Calculated properties

Crystal, Symmetry, System, Method, Remark, Surface energy per unit area [J/m²]
RhRuZrHf(110), "F-43m, cubic", 9.1 Å film, DFT (PBEsol), -, 1.91
ZnCaO2(001), "Pnma, orthorhombic", 16.0 Å film, TM, doubtful: it includes the strain energy of another functional's geometry, 1.55
Ni2PdCoFe2(100), "C2/m, monoclinic", 11.3 Å film, EAM (force field), -, 1.81
La3Rh2In3, C2/m, "(010) surface, 9.6 Å film", HSE06 hybrid DFT, doubtful: it includes the strain energy of another functional's geometry, 1.17
La3PSe2, C2/m, "(010) surface, 6.4 Å film", r2SCAN+SOC, doubtful: it includes the strain energy of another functional's geometry, 1.24
CaP3(100), "C2/m, monoclinic", 7.9 Å film, HSE12s, doubtful: it includes the strain energy of another functional's geometry, 1.11
GaIn2AsSb2(100), "I-4m2, tetragonal", 6.6 Å film, r2SCAN+D3(BJ), doubtful: it includes the strain energy of another functional's geometry, 0.65
Ru4RhAl5, P4/m, "(110) surface, 9.4 Å film", DFT (PBEsol), -, 2.92
EuH2, Pnma, "(001) surface, 6.9 Å film", MACE-MPA-0+D3(BJ) (machine-learned potential), -, 0.93
NbIrB3, Cmcm, "(001) surface, 9.5 Å film", PET-MAD-S 1.6 (machine-learned potential), -, 2.44
Ni2ZnAl2, P-3m1, "(0001) surface, 4.9 Å film", HSE06 hybrid DFT, doubtful: it includes the strain energy of another functional's geometry, 1.72
NiRu4(010), "Immm, orthorhombic", 5.5 Å film, r2SCAN+rVV10, -, 3.57
trirutile Ta2ZnO6(100), -, 9.5 Å film, DFT (PBEsol), -, 1.01
Rh3Ti2(001), "I4/mmm, tetragonal", 14.9 Å film, DFT-LDA, doubtful: it includes the strain energy of another functional's geometry, 1.99
Al3GaN2P2(11-20), "P3m1, trigonal", 8.7 Å film, GAM, doubtful: it includes the strain energy of another functional's geometry, 0.35
Al2Ni3PdHf2(11-20), "P3m1, trigonal", 8.2 Å film, PET-OMat-S (machine-learned potential), -, 1.88